compound	space group	system	theory	remark	result
copper(I) tetracyanoborate	P-43m, no. 215	Mn at the Cu position, 1 out of 4	r2SCAN	-	total spin moment per cell 4 μ_B; largest local spin magnetic moment μ_spin 3.483 μ_B
BaP2O4H4	Ccce, no. 68	neutral H vacancy, 44-atom host supercell	BEEF-vdW	-	total spin moment per cell 1 μ_B; largest local spin magnetic moment μ_spin 0.249 μ_B
YSeF	P63/mmc	Bi substituting for Se, 1 in 18	r2SCAN	-	total spin moment per cell 1 μ_B; largest local spin magnetic moment μ_spin 0.418 μ_B
SrSeO3	Pnma	Sb substituting for Se, 25% Sb	PBEsol	doubtful	total spin moment per cell 0.200 μ_B; largest local spin magnetic moment μ_spin 0.037 μ_B
Y3In3ZrTe8	R-3m, no. 166	neutral Zr antisite on the In site, 30-atom host supercell	PBEsol	doubtful: the moment doesn't fit the electron count, so bands are partly filled on this k-mesh	total spin moment per cell 0.710 μ_B; largest local spin magnetic moment μ_spin 0.412 μ_B
KLaTi2O6	Imm2, no. 44	N at the O position (site 2 of 3), 1 out of 24	r2SCAN	-	total spin moment per cell 1 μ_B; largest local spin magnetic moment μ_spin 0.690 μ_B
Ca3SbBr3	Pm-3m, no. 221	neutral Ca vacancy, 28-atom host supercell	r2SCAN	-	total spin moment per cell 2 μ_B; largest local spin magnetic moment μ_spin 0.482 μ_B
anatase TiO2	I41/amd	Au substituting for Ti, 1 in 10	mBJ	-	total spin moment per cell 1 μ_B; largest local spin magnetic moment μ_spin 0.402 μ_B
ordered Hg0.125Zn0.875Se	Pm, no. 6	Sb at the Se position (site 3 of 8), 1 out of 16	r2SCAN+D3(BJ)	doubtful	total spin moment per cell 0.334 μ_B; largest local spin magnetic moment μ_spin 0.077 μ_B
Ga6Al2N5P3	Pm, no. 6	neutral Ga vacancy (site 2 of 6), 32-atom host supercell	MS1	doubtful: the moment doesn't fit the electron count, so bands are partly filled on this k-mesh	total spin moment per cell 1.804 μ_B; largest local spin magnetic moment μ_spin 0.408 μ_B
fergusonite yttrium niobate	C2/c, no. 15	Zn at the Nb position, 1 out of 4	vdW-DF2	-	total spin moment per cell 3 μ_B; largest local spin magnetic moment μ_spin 0.621 μ_B
ordered PbS0.5Se0.25Te0.25	P4mm, no. 99	Sb at the Te position, 1 out of 4	PBEsol	doubtful	total spin moment per cell 0.482 μ_B; largest local spin magnetic moment μ_spin 0.057 μ_B
MgVO2	C2/m, no. 12	neutral Li interstitial defect, 32-atom host supercell	PBEsol	doubtful: the cell isn't fully relaxed	total spin moment per cell 0.053 μ_B; largest local spin magnetic moment μ_spin 1.469 μ_B
Na6CoSe4	P63mc	neutral Na vacancy (16-fold site), 44-atom cell	r2SCAN+rVV10	-	total spin moment per cell 13 μ_B; largest local spin magnetic moment μ_spin 2.499 μ_B
InCdGaF6	P312, no. 149	neutral F vacancy, 27-atom host supercell	r2SCAN	-	total spin moment per cell 1 μ_B; largest local spin magnetic moment μ_spin 0.120 μ_B
Cu3Nb2O8	P-1	Ti substituting for Nb, 1 in 4	SOGGA11	not the ground state; doubtful: the moment doesn't fit the electron count, so bands are partly filled on this k-mesh	total spin moment per cell 2.645 μ_B; largest local spin magnetic moment μ_spin 0.526 μ_B
Sc4C3	I-43d, no. 220	As at the C position, 1 out of 12	TASK	doubtful	total spin moment per cell 0.407 μ_B; largest local spin magnetic moment μ_spin 0.043 μ_B
InAl5P2As4	P1, no. 1	neutral Al antisite on the As site (site 1 of 4), 24-atom host supercell	r2SCAN+D3(BJ)-ATM	doubtful: the moment doesn't fit the electron count, so bands are partly filled on this k-mesh	total spin moment per cell 1.333 μ_B; largest local spin magnetic moment μ_spin 0.235 μ_B
H2Cu3O2F4	P2_1/c, no. 14	Cl at the O position, 1 out of 8	BEEF-vdW	not the ground state; doubtful: the moment doesn't fit the electron count, so bands are partly filled on this k-mesh	total spin moment per cell 10.23 μ_B; largest local spin magnetic moment μ_spin 0.671 μ_B
InGa3Al2N6	P31m, no. 157	neutral N vacancy (next to 2 Al, 1 Ga and 1 In), 36-atom host supercell	r2SCAN	-	total spin moment per cell 1 μ_B; largest local spin magnetic moment μ_spin 0.085 μ_B
KAgOsCl6	P1, no. 1	-	r2SCAN	-	total spin moment per cell 6 μ_B; largest local spin magnetic moment μ_spin 1.301 μ_B
Li2PbSnS2Se2	C2	Sb substituting for S, 1 in 8	optB88-vdW	-	total spin moment per cell 0.997 μ_B; largest local spin magnetic moment μ_spin 0.266 μ_B
TiSi3O8	P2/m	N substituting for O (site 4 of 4), 12.5% N	LDA	-	total spin moment per cell 0.978 μ_B; largest local spin magnetic moment μ_spin 0.285 μ_B
scheelite lutetium phosphate	-	neutral Li interstitial defect, 24-atom host supercell	PBEsol	-	total spin moment per cell 1 μ_B; largest local spin magnetic moment μ_spin 0.118 μ_B
Mg3MnO4	Cmmm, no. 65	neutral Mg vacancy (site 2 of 2), 32-atom host supercell	TASK	-	total spin moment per cell 0.000 μ_B; largest local spin magnetic moment μ_spin 4.554 μ_B
Li2CdGeO4	Pmn2_1, no. 31	Bi at the Ge position, 1 out of 4	PBEsol	-	total spin moment per cell 0.925 μ_B; largest local spin magnetic moment μ_spin 0.166 μ_B
CdHgZn6Se8	P-42m	Sb substituting for Zn (site 1 of 3), 16.7% Sb	r2SCAN+D3(BJ)	-	total spin moment per cell 0.960 μ_B; largest local spin magnetic moment μ_spin 0.345 μ_B
Ti3RuCu2	P4/mmm, no. 123	neutral Ti vacancy (next to 4 Cu and 4 Ru), 24-atom host supercell	PBEsol	doubtful	total spin moment per cell 2.632 μ_B
hexagonal zinc selenide	-	Fe at the Zn position, doped with 5.56% iron	r2SCAN+rVV10	-	total spin moment per cell 4 μ_B; largest local spin magnetic moment μ_spin 3.421 μ_B
Na5NpO6	C2/m	N substituting for O (site 1 of 2), 1 in 18	PBEsol+SOC	doubtful: the moment doesn't fit the electron count, so bands are partly filled on this k-mesh	total spin moment per cell 0.762 μ_B; largest local spin magnetic moment μ_spin 0.241 μ_B; maximum on-site orbital magnetic moment (absolute value) 0.082 μ_B
cubic potassium tantalate	-	Cr at the Ta position, doped with 25% chromium	PBEsol	-	total spin moment per cell 0.998 μ_B; largest local spin magnetic moment μ_spin 0.893 μ_B
Ba2ZrGeO6	Fm-3m	Ga substituting for Ge, 1 in 4	PBEsol	doubtful	total spin moment per cell 0.283 μ_B; largest local spin magnetic moment μ_spin 0.024 μ_B